Simulation summary

Within GGA-PBE, In4P3Sb [Amm2] is found to have a shear modulus (Hill average) of 26.49 GPa, a Young's modulus (Hill average) of 67.79 GPa, a Poisson's ratio (Hill average) of 0.280, a Vickers hardness (empirical estimate) of 4.000 GPa, a longitudinal speed of sound in a polycrystal of 4.223 km/s and a transverse speed of sound in a polycrystal of 2.336 km/s.